Crystal, Space group, System, Functional, Result
Cs2TlRhCl6, Fm-3m, -, DFT-PBEsol, hole effective mass (harmonic mean over directions) 3.314 m₀; modulus of rigidity (Hill average) 10.93 GPa; VRH Young's modulus 28.56 GPa; C11 54.70 GPa; C12 9.55 GPa
SnGe2SiS8, P-4, -, DFT-r2SCAN, formation enthalpy -0.50 eV per atom
Ce4Pt3Au, Pmm2, -, PET-OMat-S (machine-learned potential), formation enthalpy -0.97 eV per atom
Sc4SbTe4, C2/m, +2% uniaxial strain along [001], DFT-HSE06, atomic volume 28.0 A^3/atom